NaPuCl5 (space group C2/c) by r²SCAN+rVV10 => m(Pu) 3.87 μ_B
NbFeNi2 (space group P4/mmm) by r2SCAN meta-GGA => m(Nb) -0.50 μ_B, m(Fe) 2.10 μ_B, m(Ni) -0.19 μ_B
YPu2F8 (space group C2/m) by r2SCAN meta-GGA => m(Pu) 4.77 μ_B
Ba8Ni2Cu (space group C2/m) by r2SCAN meta-GGA => m(Ni) 0.03 μ_B
MgMnCl6 (space group C2) by r²SCAN+U+rVV10 => m(Mn) 3.17 μ_B
Rb2NiCl7 (space group C2/c) by r²SCAN+U+rVV10 => m(Ni) 1.12 μ_B
Ca3La2Mg4 (space group P-3m1) by r2SCAN meta-GGA => m(La) 0.12 μ_B
Na2PaPuSe4 (space group P2/m) by r²SCAN+rVV10 => m(Pa) 1.21 μ_B, m(Pu) 5.05 μ_B
NaBaFeAmO6 (space group F-43m) by r²SCAN+U => m(Fe) 3.80 μ_B, m(Am) 3.54 μ_B
PuHfF7 (space group P2_1) by r²SCAN+U => m(Pu) 4.39 μ_B
V3SIBr6 (space group Cm) by r²SCAN+U+rVV10 => m(S) -0.11 μ_B, m(I) -0.04 μ_B
BaSr10Ca6 (space group P-31m) by r2SCAN meta-GGA => m(Ba) 0.09 μ_B
LaCeZn2As2O2 (space group P4mm) by r2SCAN meta-GGA => m(Ce) 0.88 μ_B
Y8CuGe5 (space group I-4) by r2SCAN meta-GGA => m(Cu) 0.05 μ_B
FeNi (space group C2/m) by r2SCAN meta-GGA => m(Fe) 2.88 μ_B, m(Ni) 0.78 μ_B [experiment: Fe0.5Ni0.5 (alloy, Fm-3m): ordered moment 2.6 μB (for Fe, neutron diffraction and magnetometry), ordered moment 0.67 μB (for Ni, neutron diffraction and magnetometry)]
CeB2O4F (space group Pbca) by r²SCAN+U => m(Ce) 0.95 μ_B
Eu(BH4)2 (space group Pbcn) by r2SCAN meta-GGA => m(Eu) 6.75 μ_B
Cs2CuF4 (space group I4/mmm) by r2SCAN meta-GGA => m(Cu) 0.73 μ_B, m(F) 0.07 μ_B
CrSn2Se4 (space group Pbam) by r2SCAN meta-GGA => m(Cr) 2.89 μ_B
NbSe2 (space group P-6m2) by r²SCAN+rVV10 => m(Nb) 0.55 μ_B
Ce3PuO4Cl4 (space group P4mm) by r²SCAN+U => m(Pu) 4.39 μ_B
Co3Al (space group Pm-3m) by r2SCAN meta-GGA => m(Co) 1.61 μ_B, m(Al) -0.06 μ_B
LiAgRhCl6 (space group P-31c) by r2SCAN meta-GGA => m(Ag) 0.16 μ_B, m(Rh) 0.36 μ_B, m(Cl) 0.06 μ_B
PuCoSn (space group P-62m) by r2SCAN meta-GGA => m(Pu) 4.89 μ_B, m(Sn) -0.06 μ_B